compound  case  method  remark  aluminum 2p3/2 core-electron binding energy shift (ΔCEBE) from the same level in the substrate [eV]
(0001)-oriented AlN with three-quarters of a monolayer of fluorine atoms, referenced to the topmost aluminum layer  surface Al atom (bonded to 3 N, and to C of the adsorbate; 1.9 Å below the adsorbate-free surface's top heavy atom) beside intact adsorbed SiMe3(NMe2), coverage 1.00 per nm²  HSE06 ΔSCF on r²SCAN+rVV10 geometries  its lab check passed, but had no case like this; the slab has an unscreened polarization field; the slab's own field lowers the top's lines by roughly 0.55 eV against the substrate's; a bond of the surface opens  0.33
hydroxyl-terminated alpha-Al₂O₃(11̄02) with 4.1 terminal and 4.1 bridging OH groups per square nanometer  surface Al atom (bonded to 5 O, and to Cl of the adsorbate; 1.6 Å below the adsorbate-free surface's top heavy atom) beside reacted SiCl4 (split into Cl3Si (on O) and Cl (on Al)), coverage 0.82 per nm²  PBEsol ΔSCF on r²SCAN+rVV10 geometries  its lab check passed, but had no case like this; other products may be lower  0.28